Within r²SCAN+rVV10 with independent particles and r²SCAN+rVV10's gap, Na4CaP2 (space group R-3m, no. 166) is found to have an independent-particle electronic dielectric constant of 7.11 and a difference in optical absorption threshold between polarizations of 0.14 eV.